DFT results

Formula  Symmetry  System  Functional  Remark  Result
AlH2(N(CH3)2) adsorbed on Al/Ir-terminated IrAl(110)  -  -  optB88-vdW//rev-vdW-DF2  the same calculation in rev-vdW-DF2 missed its lab check; a bond is so stretched that an adsorbate may be little more than its pieces  adsorption energy (negative if bound) -3.47 eV; formation energy (against Al(s), CH4(g), NH3(g) and H2(g)) -1.32 eV
gaseous In(CH2tBu)2(acac) (CH2tBu has SMILES CC(C)(C)[CH2-])  -  from the crystal with space group P-1, 2 formula units per primitive cell  rev-vdW-DF2  -  dipole moment 1.72 D; lowest harmonic wavenumber 23 cm-1; mean In-O bond length 2.204 Å; mean In-C bond length 2.184 Å
the coincidence interface of Al-terminated θ-CuAl2(001) with Ti(0001)  -  matched at 3:15 surface cells, rotated by 15°, Ti strained by 0.1% and -3.6%  DFT (r2SCAN)  this method missed its lab check; an idealized interface; the partner is strained, as a thick film wouldn't be; the partner has distorted; the interface was relaxed in a higher electronic state; its electronic or magnetic state is unsure  work of separation (each face keeping its interfacial atoms) 3.29 J/m²
the gas-phase dissociation W(OMe)⁻ → W⁻ + OCH3  -  -  ωB97M-V//ωB97X-D3(BJ)  not checked against measurements; includes a large, rough spin-orbit shift  dissociation energy at 0 K 3.80 eV
bare W(110)  -  C atom (bonded to H and 2 C, and to 2 W of the surface) of intact adsorbed hexafluoroacetylacetone (enol), coverage 0.88 per nm²  r2SCAN on r2SCAN+rVV10 geometries  -  Bader charge of C (ground state) -0.28 e; Bader charge of C (with the core hole, counting its charge) -1.19 e; adsorbate's gain of Bader electrons with the core hole (which overstates the charge transfer) 0.81
α-Al2O3  R-3c  In on Al's site, neutral  hybrid DFT (HSE06)  -  distance from In to O (the 3 nearest O) 2.00 Å; stretching force constant between In and O (the 3 nearest O) 14.4 eV/Å²; distance from In to O (the 4th to 6th nearest O) 2.18 Å; stretching force constant between In and O (the 4th to 6th nearest O) 5.2 eV/Å²
reaction Pt(MeCp)(CH3)* → Pt(MeCp)* + CH3* on Pt(111)  -  -  optB88-vdW//rev-vdW-DF2  the same calculation in rev-vdW-DF2 missed its lab check  activation barrier from the adsorbed reactant 0.65 eV
the fourth transition state in the aqueous cleavage of the Si-F bond of SiF3-F by HO2⁻ (keeping its O-O bond)  -  3 further explicit waters, etchant at 1 mol/L, associative path; at this point: Si-F breaks and 3 H transfers  ωB97M-V/SMD//B3LYP-D4  -  Si-F Wiberg bond order (bond to the leaving group) 0.19; intrinsic atomic orbital charge on the central Si 1.96 e; intrinsic atomic orbital charge on the leaving F -0.55 e
the gas-phase dissociation RuO3F2⁺ (rearranged) → RuO2F2 + O⁺  -  -  ωB97M-V//ωB97X-D3(BJ)  not checked against measurements; the double hybrid and the other functionals disagree; unsure, as CCSD(T) disagrees  dissociation energy at 0 K 5.27 eV
a-HfO2 (6.7 OH/nm²)  -  surface Hf atom (bonded to 6 O, and to O of the adsorbate; 3.1 Å below the adsorbate-free surface's top heavy atom) beside the adsorbed product of the step O-HfCl3* + H2O → O-HfCl2(OH)* + HCl (earlier: HfCl4 binds at O-H and loses Cl as HCl), θ = 0.84 nm⁻²  PBEsol ΔSCF on r2SCAN+rVV10 geometries  its lab check passed, but had no case like this; one small patch, and a learned potential made the glass; the product may have lower forms; less sure for a transition metal in a compound  core-level Hf 4f7/2 binding-energy shift (relative to the substrate's own line) 0.55 eV
Fe adatom on free-standing 1H-MoS2 monolayer with a MoS_6 vacancy, one Mo removed with all six nearest S  -  in its adsorbed configuration  r2SCAN+rVV10  this method missed its lab check  distance from the sheet's mid-plane 0.03 Å
the gas-phase reaction Zr(N(CH3)2)4 + cyclo[NHSiH2NHSiH2] → Zr(cyclo[NSiH2NHSiH2])(N(CH3)2)3 + HN(CH3)2  -  second reactant: a molecular model of a silazane ring of two Si; surface modeled: silicon nitride  PW6B95-D3(BJ)//ωB97X-D3(BJ)  not checked against measurements; a structure keeps a stray imaginary mode  reaction enthalpy at 298 K -35.0 kJ/mol
an isolated pair of neutral Sc and Os atoms  -  lowest electronic state found, relative to the separate atoms  scalar-relativistic Hartree-Fock  not checked against measurements; lacks spin-orbit coupling, which matters here  interaction energy (1 Å apart) 137.3 eV; interaction energy (1.1 Å apart) 84.30 eV; interaction energy (1.2 Å apart) 51.82 eV; interaction energy (1.3 Å apart) 31.59 eV; interaction energy (1.4 Å apart) 19.16 eV; interaction energy (1.5 Å apart) 11.81 eV
a free-standing (101) film of 6 cation layers cut from rutile (P42/mnm) GeO2  -  2×1 cell, with 1 H2O taken up on each face per 46 Å² cell  r2SCAN on r2SCAN+rVV10 geometries  the same calculation in r2SCAN+rVV10 missed its lab check  surface energy (mean of both faces, relative to the crystal and free H2O at 0 K) 1.24 J/m2; energy change from the bare film (per H2O taken up, negative if favorable) -1.609 eV
bare Mo(110)  -  MoCl5 adsorbed on a full inhibitor layer of pyridine (bound by pyridine → C5H4N* + ½ H2; 4.6 per nm²), 1.54 nm² cell  transition-state theory on optB88-vdW//r2SCAN+rVV10  not checked against measurements; each molecule is taken to wait as the bound ion; the adsorbed precursor is ionized, so this holds only at about one per cell; with estimated vibrations  Arrhenius activation energy of molecular desorption (400 °C) 2.13 eV; log10 of the rate constant of molecular desorption in s⁻¹ (250 °C) -3.7; log10 of the rate constant of molecular desorption in s⁻¹ (400 °C) 0.9; log10 of the rate constant of molecular desorption in s⁻¹ (550 °C) 3.8
amorphous InGaZnO4 of low density (5.24 g/cm³)  -  metal with a share of the trapped electrons at an O vacancy holding one H (charge -1; with two electrons trapped on metals)  LAK ΔSCF on r2SCAN geometries  not checked against measurements; a learned potential made the glass; without the cell's charged background, about 0.2 eV higher per unit of positive charge; some sites may ionize in a larger cell; most sites are probably less stable than at charge +1  core-level Ga 2p binding-energy shift (relative to its element's mean in the defect-free film, mean over 7 sites where that is Ga) -0.54 eV; core-level Ga 2p binding-energy shift (relative to its element's mean in the defect-free film, lowest of 7 sites where that is Ga) -0.83 eV; core-level Ga 2p binding-energy shift (relative to its element's mean in the defect-free film, highest of 7 sites where that is Ga) -0.04 eV; core-level Zn 2p binding-energy shift (relative to its element's mean in the defect-free film, mean over 8 sites where that is Zn) 0.03 eV; core-level Zn 2p binding-energy shift (relative to its element's mean in the defect-free film, lowest of 8 sites where that is Zn) -0.50 eV; core-level Zn 2p binding-energy shift (relative to its element's mean in the defect-free film, highest of 8 sites where that is Zn) 0.62 eV
gas-phase reaction Ru(C2H5)Cp(CO) + cyclo[NHSiH2NHSiH2] → RuH(cyclo[NSiH2NHSiH2])(C2H5)Cp(CO)  -  second reactant: a molecular model of a silazane ring of two Si; surface modeled: silicon nitride  ωB97X-D3(BJ)  -  Hirshfeld charge on the Ru in the first reactant 0.29 e
gas-phase dissociative electron attachment e⁻ + GeMe(OH) → Ge(OH)⁻ + CH3  -  -  PBE0-D3(BJ)//ωB97X-D3(BJ)  not checked against measurements  thermochemical threshold energy at 0 K 2.06 eV
gas-phase bond fission of WOI2 yielding WI2 + O  -  -  PBE0-D3(BJ)//ωB97X-D3(BJ)  not checked against measurements  bond dissociation energy at 0 K 7.46 eV
monoclinic HfO2(010) between W(110) electrodes with 5.6 more O per nm²  -  O atom (bonded to 4 Hf at 2.12 to 2.25 Å; 4.4 Å into the monoclinic HfO2(010) from the electrode's outer plane) in a stack  r2SCAN ΔSCF  atoms' shifts narrowly missed their lab check; one small model of the interface; the shift's zero is unsure by a few tenths of an eV  core-level O 1s binding-energy shift (relative to the mean line 3 to 5.5 Å from the metal in the monoclinic HfO2(010)) 0.36 eV
reaction Al(Me-amd)(CH3)2* → Al(CH3)2* + Me-amd* on Ni(111)  -  Me-amd: N,N'-dimethylacetamidinate  r2SCAN+rVV10//rev-vdW-DF2  this method puts whole depositions too far uphill  reaction energy (each species adsorbed separately) 0.16 eV
Si4O5N2/Si(001) interface  -  Si dangling bond (backed by three Si, a centre of the Pb family) with added F (charge 0; 0.9 Å into the Si from the interface; nearest its centre are F at 0.8 Å, Si at 0.8 Å and Si at 2.5 Å) in a stack  PBEsol on HSE06 geometries  atoms' shifts narrowly missed their lab check; one small model of the interface  initial-state Si 2p binding-energy shift caused by the defect (one atom 3.9 Å from the defect's centre) 0.03 eV; initial-state Si 2p binding-energy shift caused by the defect (one atom 4.0 Å from the defect's centre) 0.01 eV; initial-state N 1s binding-energy shift caused by the defect (one atom 4.0 Å from the defect's centre) 0.00 eV
polar orthorhombic (Pca21) Hf0.5Zr0.5O2 with La on 3.12% of the cation sites, Ga on 3.12% of the cation sites and compensating vacancies on 1.56% of the O sites  -  stress-free, one quasi-random Hf15Zr15LaGaO63 cell, uniform polarization reversal with the polar and spacer layers swapping roles  HSE06 on r2SCAN+rVV10 geometries  the band's highest image may be no saddle; another path to the same state is lower  calculated band gap (at the transition state) 5.00 eV
H-transfer step from adsorbed CH2CH2CHC to the Rh(211) surface, CH2CH2CHC* → CHCH2CHC* + H*  -  -  harmonic transition-state theory on optB88-vdW//rev-vdW-DF2  the same calculation in rev-vdW-DF2 missed its lab check on barriers  log10 of the forward rate constant in s⁻¹ (200 °C) 8.9; log10 of the forward rate constant in s⁻¹ (300 °C) 9.6; log10 of the forward rate constant in s⁻¹ (400 °C) 10.1; log10 of the backward rate constant in s⁻¹ (300 °C, per site at unit coverages) 7.5